First-principles data

* Fddd TiSi2(111) on R-3c InF3(01-12): r²SCAN+rVV10 (remark: this method failed a lab check: work of separation) work of separation 0.535 J/m²
* cubic PbSe(111) on top of rhombohedral Bi2Te2S(0001): r²SCAN+rVV10 work of separation 0.297 J/m², shortest distance across 3.60 Å, interface dipole -0.135 eV